Simulation summary

[HSE] YCmSe3 (Cmcm, #63): theoretical lowest direct bandgap = 1.20 eV, theoretical band gap in the presence of spin-orbit coupling = 1.14 eV
[r2SCAN+rVV10] VCuRbTe3 (P21/m, #11): theoretical lowest direct bandgap = 0.25 eV, theoretical band gap in the presence of spin-orbit coupling = 0.19 eV